Simulation summary

When K3OBr (P4/mbm, No. 127) is calculated with HSE06, the calculated minimum direct band gap is 2.22 eV and the calculated band gap with SOC is 2.21 eV.
When Y3SbS6 (Cmc2_1, No. 36) is calculated with r2SCAN, the calculated minimum direct band gap is 1.43 eV and the calculated band gap with SOC is 1.22 eV.
We ran HSE06 on Ce2SrRb3O6 (C2/m, No. 12) and found that its calculated minimum direct band gap is 0.58 eV.
When Cu2Pb2Cl7 (C2/m, No. 12) is calculated with HSE06, the calculated minimum direct band gap is 1.07 eV and the calculated band gap with SOC is 1.02 eV.